{"compound": "low-density amorphous structure of InGaZnO₄ at 5.24 grams per cubic centimetre", "system": "In atom (bonded to 5 O; 3.94 Å from the defect) at interstitial H (charge +1; as a hydroxyl; nearest metals Ga at 2.4 Å, Zn at 2.4 Å, In at 3.1 Å, Ga at 3.3 Å and Ga at 3.3 Å)", "method": "r²SCAN", "remark": "such values missed their lab check, which had only other elements; a learned potential made the glass", "¹¹⁵In quadrupolar coupling constant C_Q [MHz]": 365, "EFG asymmetry parameter η": 0.44}
{"compound": "gas-phase reaction TiBr → Ti + Br", "method": "PBE0-D3(BJ)", "remark": "a ground state's spin is unsure", "bond strength as the dissociation enthalpy at T = 298 K [kJ/mol]": 396.9, "reaction entropy change at 298 K, 1 bar [J/(mol K)]": 93}
{"compound": "Mo", "space_group": "Im-3m", "system": "Ga on Mo's site", "method": "GGA-PBEsol", "remark": "this method missed its lab check", "formation energy change ΔE_form for a -1.5% hydrostatic change in cell volume [meV]": -37, "formation energy change ΔE_form for a +1.5% hydrostatic change in cell volume [meV]": 31, "formation energy shift under -2% in-plane biaxial strain on (110) [meV]": -65, "formation energy shift under +2% in-plane biaxial strain on (110) [meV]": 35, "formation energy relative to the unstrained crystal at -1% strain under [100] uniaxial stress [meV]": -17, "formation energy relative to the unstrained crystal at +1% strain under [100] uniaxial stress [meV]": 5}
{"compound": "aqueous cleavage of the Si-Si bond of SiH2-SiH2 in the ring SiH2(SiH2)5 (a cluster model of amorphous silicon) by water", "system": "3 further explicit waters, in pure water, an alternative to the lowest path found, direct path with no adduct", "method": "ωB97M-V/C-PCM//B3LYP-D4", "remark": "this method missed its lab check; rough, as a constrained structure stands in for a saddle", "overall free-energy barrier ΔG‡ (25 °C, largest climb from the reactants or any earlier minimum) [kJ/mol]": 144.4}
{"compound": "α-quartz silica", "system": "platinum interstitial (Ptᵢ), charge +1, spin 1/2, about C2 symmetry, nucleus: Si with 4 O at 1.59 to 1.68 Å, 2.92 Å from the atom with the most spin, mean of 2 alike", "method": "r2SCAN on HSE06 geometries", "remark": "the isotropic part lacks core polarization", "Fermi-contact hyperfine coupling a for silicon-29 [MHz]": 1.42, "A_dip(²⁹Si) (A∥ = A_iso + 2A_dip) [MHz]": -0.43}
{"compound": "cyclo[SiSiSi] adsorbed on Rh(211)", "method": "rev-vdW-DF2", "remark": "an adsorbate's atoms are at most weakly bonded to each other; some starts fell apart, so it may be short-lived", "q_Bader(ads) [e]": 1.70, "Δφ on adsorption at 1.07 nm² per adsorbate [eV]": -0.11, "highest-frequency harmonic mode of the adsorbate [cm-1]": 327}
{"compound": "indium zinc oxide (amorphous, 1 In per 1 Zn)", "system": "In atom (neighbours O at 2.05, 2.07, 2.09 and 2.13 Å; nearest metal In at 3.11 Å; 2.18 Å from the defect) at an O vacancy (charge +1; the missing O was bonded to 3 In; nearest metals In at 2.2 Å, In at 2.2 Å, In at 2.4 Å, Zn at 3.2 Å and Zn at 3.4 Å)", "method": "r²SCAN", "remark": "not checked against measurements; a learned potential made the glass; it may ionize in a larger cell; this method's Ga and In couplings were 30 to 70% too small in two measured radicals; the isotropic part lacks core polarization; this form is never the stable one in HSE06", "Fermi contact term for ¹¹⁵In [MHz]": 1152, "¹¹⁵In hyperfine coupling tensor principal component (smallest in magnitude) [MHz]": 1113, "¹¹⁵In HFCC (intermediate-magnitude principal component) [MHz]": 1120, "principal ¹¹⁵In hyperfine coupling constant of greatest magnitude [MHz]": 1223}
{"compound": "rutile TiO2 with 2 Al for Ti and 1 O vacancy in 16 formula units", "system": "lowest arrangement found, (101) film at +2% biaxial strain, space group P1, the ideal rutile cell's axes, single domain at 0 K and fixed strain", "method": "GGA-PBEsol", "remark": "the same calculation in r2SCAN+rVV10 missed its lab check; the rutile cell can't hold a distortion that may lower it; for one orientation of the dopants; seems to include a switch that may be irreversible; the cell is polar, so this may be a frozen ferroelectric's response; r2SCAN+rVV10 missed a lab check of how strain shifts anatase's soft mode; undoped rutile TiO2 comes out much too soft", "out-of-plane ΔP at 1 MV/cm (softer polarity) [μC cm⁻²]": 33.86, "stored energy density U (E = 1 MV/cm, out of plane, softer polarity) [J/cm³]": 4.77}
{"compound": "gaseous Ni(CO)2(NCMe)", "system": "name: (acetonitrile)dicarbonylnickel", "method": "ωB97M-V without VV10//ωB97X-D3(BJ)", "electric dipole moment [D]": 7.54}
{"compound": "gas-phase reaction GeH4 + H2O → GeH3(OH) + H2", "method": "ωB97M-V//PBE0-D3(BJ)", "remark": "not checked against measurements", "reaction enthalpy at 298 K [kJ/mol]": -0.8, "Gibbs free energy of reaction at 298 K and 1 bar [kJ/mol]": 0.0, "Gibbs free energy of reaction at 500 K and 1 bar [kJ/mol]": 0.0, "Gibbs free energy of reaction at 700 K and 1 bar [kJ/mol]": -1}
{"compound": "polar orthorhombic (Pca2_1) HfO₂, Si on 3.12% of cation sites, uncompensated O vacancies on 3.12% of O sites", "system": "stress-free, one quasi-random Hf31SiO62 cell, uniform polarization reversal through the tetragonal structure", "method": "r²SCAN", "remark": "the same calculation in r2SCAN+rVV10 missed its lab check; the tetragonal structure is distorted; real films switch at far lower fields", "intrinsic coercive field for forward switching, from the steepest slope of the energy path [MV/cm]": 16.3, "intrinsic coercive field from the maximum slope of the switching path, backward [MV/cm]": 13.7}
{"compound": "the transition state in the aqueous cleavage of the Si-H bond of Si(BH3⁻)(SiH3)(OH)-H (a cluster model of silicon with boron) by HF2⁻", "system": "3 further explicit waters, etchant at 1 mol/L, direct path with no adduct; at this point: Si-F forms, Si-H breaks and H transfer", "method": "ωB97M-V/SMD//B3LYP-D4", "remark": "continuum solvation is poor at so high a charge", "WBI of the Si–H bond to the leaving group": 0.30, "central Si atomic charge (IAO) [e]": 1.08, "charge of the departing H atom in the intrinsic atomic orbital basis [e]": -0.30, "Wiberg index of the developing Si···F bond": 0.40}